Task: estimate the DD-PBE0 on HSE06 geometries result for Mg_{Zr}-C_{O} in monoclinic ZrO₂ in No. 14 (charge +1, spin 1/2, on the O site with 3 Zr at a mean 2.09 Å, about C1 symmetry, nucleus: Zr with 6 O at 2.02 to 2.33 Å and 1 C at 2.36 Å, 2.36 Å from the atom with the most spin) (remark: this charge is never the stable one; the isotropic part lacks core polarization).
Answer: b(⁹¹Zr) (axial hf coupling, A∥ = a + 2b) -6.78 MHz